Computed values

[LC-ωPBE-D3(BJ)/SMD//B3LYP-D4] aqueous Ga(OH)2(H2O)-PH2 + OH⁻ reaction (Ga–P cleavage, GaP cluster model), 4 further explicit waters, etchant at 1 mol/L, hydrolysis (remark: this method missed its lab check; the vibrations don't confirm a saddle; the metal has fewer neighbors than in many solids, so may react far more easily than its film; the metal may hold too few waters; ωB97M-V's barriers on metals are below measured ones): Gibbs free energy barrier at 25 °C (largest rise from the reactants or any preceding minimum) = 92.4 kJ/mol, log10 of the reaction rate per bond in 1/s from the Eyring equation at 25 °C with 1 M etchant = -3.4
[DFT (r2SCAN)] Gd,F-codoped polar orthorhombic ZrO2 (Pca2₁) with Gd on 12.5% of cation sites and F on 6.25% of anion sites, stress-free, one quasi-random Zr28Gd4O60F4 cell, single domain, axis 1 the long one and 3 along the polarization as counted from fluorite (remark: not checked against measurements): e33 = -1.26 C/m2, e31 = -1.60 C/m2, e32 = -1.47 C/m2, e15 = -0.24 C/m2, e24 = 0.66 C/m2
[harmonic transition-state theory on optB88-vdW//rev-vdW-DF2] the reaction Al(N(CH3)2)(Me-amd)* → Al(Me-amd)* + N(CH3)2* on Al-terminated RuAl(100), Me-amd: N,N'-dimethylacetamidinate (remark: the same calculation in rev-vdW-DF2 missed its lab check on barriers): lg(k_fwd/s⁻¹) at 200 °C = 3.9, lg(k_fwd/s⁻¹) at 300 °C = 5.7, lg(k_fwd/s⁻¹) at 400 °C = 6.9, lg(k_rev/s⁻¹) at 300 °C, site-normalised, unit coverages = 8.1
[r²SCAN-D4//ωB97X-D3(BJ)] gas-phase dissociative ionization e⁻ + SiH3(OiPr) → SiH2(OiPr) + H⁺ + 2 e⁻ (remark: not checked against measurements): thermochemical threshold Eth(0 K) = 17.31 eV
[r²SCAN+rVV10] amorphous WO3 slab with a surface OH density of 4.1 per nm², modeling the native oxide on tungsten, reaction HfCp2Cl2 → Hf(C5H5)2Cl* + Cl* (HfCp2Cl2 = dichlorobis(cyclopentadienyl)hafnium), 1.46 nm² cell (remark: one patch of a glass that a learned potential made): dTS(Hf–O) of the bond formed in the reaction = 2.14 Å, dTS(Cl–W) of the bond formed in the reaction = 2.50 Å, dTS(Hf–Cl) of the bond cleaved in the reaction = 3.05 Å, TS imaginary frequency (lower bound) = 51 cm-1
[r²SCAN on r²SCAN+rVV10 geometries] (101) face of alpha-cristobalite SiO2 carrying 4.9 hydroxyls per square nanometre as single silanols, adsorbed product of the step O-H* + Si(OEt)4 → O-Si(OEt)3* + EtOH, coverage 0.61 per nm² (remark: the product may have lower forms): ΔVL on adsorption with respect to the adsorbate-free substrate = -0.47 eV
[LAK on r²SCAN geometries] amorphous ternary oxide containing indium and zinc in a mole ratio of 2 to 1, O atom (bonded to 4 In; 3.91 Å from the defect) at an O vacancy (charge +2; the missing O was bonded to 3 In; nearest metals In at 2.2 Å, In at 2.2 Å, In at 2.8 Å, In at 3.3 Å and In at 3.6 Å) (remark: such values missed their lab check; a learned potential made the glass; includes a lasting rearrangement of the glass): ¹⁷O QCC (C_Q) = 1.32 MHz
[r²SCAN+rVV10] fluorinated (10-10)-oriented wurtzite ZnO, fluorine areal density 11.9×10¹⁴ cm⁻², ligand transfer F* + SiHCl(CH3)2 → H* + SiFCl(CH3)2, which hands H to a top Zn atom (originally bonded to 4 F and 1 O), 1.34 nm² cell (remark: the surface is metastable, as it has a lower form): change in zero-point energy on adsorption, before reaction = 0.04 eV
[RPBE ΔSCF on r²SCAN+rVV10 geometries] gaseous dichloro(methyl)aluminium (AlMeCl2), C atom (bonded to 3 H and Al), isolated molecule (remark: its lab check passed, but lacked some of these elements): C 1s core-electron binding energy (CEBE) relative to vacuum after calibration to a single measured line = 290.34 eV, ΔEB(C 1s) relative to C bound to 4 H in CH4(g) = -0.50 eV
[RPBE on rescaled r²SCAN geometries (VASP)] scandium trialuminide in #221, ruthenium on a scandium site at an antiphase domain boundary lying on (111), with a shift of 1/2[1-10] (remark: not checked against measurements; the reference site may not be converged; a lower structure may be missing): segregation energy at the site closest to the fault plane (negative = bound) = -0.808 eV
[r²SCAN+rVV10 on rescaled rev-vdW-DF2 geometries] Co/Si-terminated CoSi(100) with one Co atom 3.0 Å below the surface replaced by Sn (remark: the same calculation in rev-vdW-DF2 missed its lab check on pure metals; the slab may have a lower magnetic state; the clean slab may be magnetic; metastable, as a structure with a displaced host atom lies over 1 eV lower): substitution energy (Sn taken from solid α-Sn, Co returned to ferromagnetic solid Co) = 4.13 eV
[rev-vdW-DF2//r²SCAN+rVV10] bare Cu(111), (cyclopentadienyl)tris(dimethylamido)hafnium adsorbed on a full inhibitor layer of ethanol (bound by EtOH → C2H5O* + ½ H2; 4.7 per nm²), 1.48 nm² cell (remark: not checked against measurements): molecular adsorption energy, E(surface + molecule) − E(surface) − E(molecule) = -0.42 eV
[RPBE//rev-vdW-DF2] surface reaction cyclo[CH(SiCl)CHCHCHCH](ads) → Cp(ads) + SiCl(ads) on δ-Ni2Si(100) with Ni termination (b < a < c setting) (remark: not checked against measurements): reaction energy with each species adsorbed separately = -0.05 eV
[RPBE] Al(110) substrate with a pseudomorphic Cu coating (remark: the same calculation in r2SCAN+rVV10 missed its lab check on wetting; two layers have merged into one denser, buckled layer): differential formation energy per atom of monolayer 2 (reference: unstrained bulk metal) = 0.30 eV, differential formation energy per atom of monolayer 3 (reference: unstrained bulk metal) = -0.12 eV
[scalar-relativistic MP2] neutral In atom interacting with a neutral Pb atom in vacuum, lowest electronic state found, relative to the separate atoms (remark: not checked against measurements; lacks spin-orbit coupling, which matters here): interatomic potential at 1.2 Å = 145.5 eV, interatomic potential at 1.3 Å = 93.73 eV, interatomic potential at 1.4 Å = 60.48 eV, interatomic potential at 1.5 Å = 39.07 eV, interatomic potential at 1.6 Å = 25.16 eV, interatomic potential at 1.8 Å = 10.10 eV
[r²SCAN-D4//ωB97X-D3(BJ)] gas-phase dissociative ionization e⁻ + MoO2Cl2(SMe2) → MoO2Cl(SMe2)⁺ + Cl + 2 e⁻ (remark: not checked against measurements): thermochemical threshold Eth(0 K) = 10.63 eV
[r²SCAN+rVV10] unsupported w-AlN(11-20) film (P6_3mc, 7 cation layers), bare (remark: not checked against measurements): surface stress along the 4.97 Å cell edge (tensile positive) = -0.79 N/m, in-plane surface stress normal to the 4.97 Å lattice vector (positive = tensile) = -0.80 N/m, magnitude of the surface stress fxy (x along the 4.97 Å cell edge) = 0.00 N/m
[r²SCAN molecular dynamics] silicon carbide in #186, Si PKA, 4H polytype, on one of the polytype's inequivalent sites, bonded to 4 C, 192-atom cell at 0 K, kicked along [0.71 0.07 -0.78 1], 22° from pointing at a bonded neighbour, on a line that passes 0.7 Å from the C atom 1.8 Å ahead (remark: not checked against measurements): TDE for any surviving defect = 64.5 eV, displacement threshold energy Ed for creating a Frenkel pair of any atom = 64.5 eV
[transition-state theory on r²SCAN+rVV10 (no better than guessing on published processes)] bare W(110) versus 4H-SiC(0001), with one H on each top Si atom, initial uptake of tetrakis(dimethylamido)hafnium after the inhibitor (dimethylamino)trimethylsilane (100 Pa; a full layer wherever it stays), precursor at 10 Pa (remark: this method missed its lab check on sticking probabilities; first steps on ideal surfaces, not a film's selectivity; this approach missed its lab check on selectivity; uptake on H-terminated SiC is rough; uptake on W(110) may be too high): log10 of the uptake rate on W(110) over that on H-terminated SiC (150 °C) = 3.0, log10 of the uptake rate on W(110) over that on H-terminated SiC (250 °C) = 2.1, log10 of the uptake rate on W(110) over that on H-terminated SiC (350 °C) = 1.6
[ωB97X-D3(BJ)] transition state of the gas-phase protolysis Pt(acac)2 + HI → Pt(acac)I + Hacac, singlet path; Hacac: acetylacetone (enol), acac: acetylacetonate: absolute value of the imaginary frequency = 163 cm-1, sum of Hirshfeld charges on the atoms of the first reactant = 0.36 e
[HSE06 on r²SCAN+rVV10 geometries] two-layer InSe in parallel orientation (lower layer AbbA, upper layer BccB), at -4% biaxial strain, sites lettered from the bottom, anions in capitals (remark: not checked against measurements): mean on-site electrostatic potential of the top layer with respect to that of the bottom layer = -7.6 mV
[DFT (r2SCAN)] reduced-density amorphous InGaZnO4 (ρ = 5.53 g cm⁻³), O atom (bonded to 3 In and 1 Zn; 3.80 Å from the defect) at interstitial H (charge +1; as a hydroxyl; nearest metals In at 2.6 Å, In at 2.6 Å, Zn at 2.8 Å, Ga at 3.0 Å and Ga at 3.0 Å) (remark: not checked against measurements; a learned potential made the glass; without the cell's charged background, about 0.2 eV higher per unit of positive charge; with the core hole its sign may differ): initial-state contribution to the O 1s binding energy shift from the average over O atoms in the defect-free film = -0.01 eV, initial-state O 1s core-level binding energy shift relative to the same atom in the defect-free structure = 0.19 eV
[PBE0-D3(BJ)/SMD//B3LYP-D4 with no outer waters] [Co(H2O)6]²⁺(aq) + CH4N2O(aq) ⇌ [Co(CH4N2O)(H2O)5]²⁺(aq) + H2O, ligand, in any protonation state: urea (remark: the same calculation in ωB97M-V/SMD missed its lab check; the method's mean absolute error on like measurements is 8.8 log units): decadic logarithm of the complexation constant at 25 °C = 0.8
[PBE0-D3(BJ)//ωB97X-D3(BJ)] the gas-phase dissociative electron attachment e⁻ + WO2Et2 → WO2Et + C2H5⁻ (remark: not checked against measurements): thermochemical threshold Eth(0 K) = 3.53 eV